Calculated properties

In3AlGa2P6 (space group P31m) by r2SCAN => cell parameter a 6.936 Å, cell parameter along the c axis 6.621 Å
BaSrCuO3 (space group Imm2) by PBE (remark: doubtful: it includes the strain energy of another functional's geometry) => formation energy per atom -2.06 eV/atom
InSbSeTe2 (space group R3m) by PET-MAD-S 1.6+D3(BJ) (machine-learned potential) => single-crystal elastic constant C44 10.16 GPa, isotropic Poisson ratio (VRH) 0.300
FeNi6In (space group P4/mmm), cobalt substitutional on nickel (next to 4 In and 8 Ni), Co doping level: 8.33% by PBEsol => cell parameter a 3.596 Å, cell parameter along the c axis 7.127 Å, avg. dopant–NN distance (12 neighbors) 2.596 Å, relative variation of the volume per atom -0.034 %
Ir by PET-OMAD-S (machine-learned potential) => K0 386 GPa [experimental value: bulk modulus = 355 GPa (fcc)]
Mg2Zn3S5 (space group R3m), (11-20) surface, 7.7 Å film by HSEsol => computed Eg^dir 3.901 eV
TiPt3, (111) film, about 9 Å thick, with Ni for the outermost Pt by PBEsol => work function φ 4.74 eV
MoS2, sheet by r2SCAN => electron affinity χ 4.39 eV
pyrite IrO2, (001) surface, 9.7 Å slab by PBEsol => ⟨dNN⟩ 1.946 Å, vertical distance between the film's topmost and bottommost nuclei 8.766 Å, shortest interatomic contact 1.870 Å
SnGeSi4 (space group Imm2) by PBE => cell parameter a 4.029 Å, cell parameter along the b axis 4.034 Å, cell parameter along the c axis 17.16 Å, ρ 3.617 g/cm^3, ⟨dNN⟩ 2.443 Å, minimum pair distance r_min (H atoms omitted) 2.402 Å
W2MoSi6 (space group C2/m), (100) surface, 5.9 Å film by PBE (remark: doubtful: it includes the strain energy of another functional's geometry) => E_surf 2.43 J m⁻²
Ti2VC3 (space group Immm) by LDA => DOS near EF (about ±0.2 eV) 0.330 states/eV per atom
NbRu2Al (space group Fm-3m), Ti substituting for Nb, 1 in 8 by LDA (remark: doubtful) => DOS near EF (about ±0.4 eV) 0.191 states/eV per atom
Mo2SSe3 (space group P3m1), iodine substitutional on selenium (site 3 of 3), 1 in every 12 substituted by PBE+D3(BJ) => cell parameter a 3.250 Å, cell parameter along the c axis 12.69 Å, avg. dopant–NN distance (3 neighbors) 2.744 Å, relative variation of the volume per atom 1.411 %
CaMg2I6 (space group C2/m) by MACE-MPA-0+D3(BJ) (machine-learned potential) => average volume per atom 35.8 Å3/atom
Li2MgAg4Cd (space group C2/m) by PBE => DOS near EF (about ±0.4 eV) 0.314 states/eV per atom
SnGeO4 (space group I-4m2), (100) surface, 3.9 Å slab by rigid-ion Morse (force field) => E_surf 1.67 J m⁻²
LiGaO2 (space group Pna21), (100) surface, 10.8 Å slab by LDA (remark: doubtful: it includes the strain energy of another functional's geometry) => E_surf 1.74 J m⁻²
Se (space group P3121), neutral Se interstitial, 27-atom cell by PBEsol0 => computed widest gap in the density of states around EF 1.196 eV, computed HOMO-LUMO gap 1.196 eV [experimental value: undoped Se (hexagonal, P3121): band gap = 1.77 eV]
HgGeSe2 (space group Pmn21), (100) surface, 9.8 Å film by HSE06 => electron affinity χ 4.94 eV
ScGaAlInO6 (space group R3), neutral aluminum on the scandium site, 40-atom simulation cell by HSE03 => computed widest gap in the density of states around EF 4.541 eV, computed HOMO-LUMO gap 4.541 eV
In2PAs (space group P-4m2), sulfur substitutional on arsenic, 1 in every 8 substituted by revPBE+D3(BJ) => computed HOMO-LUMO gap 0.000 eV
SrPd5 (space group P6/mmm), lanthanum substitutional on strontium, La doping level: 25% by BLYP => DOS near EF (about ±0.4 eV) 0.812 states/eV per atom
double perovskite Ba2ZnMoO6, nitrogen substitutional on oxygen, 1 in every 24 substituted by PBE => energy of substitution 4.87 eV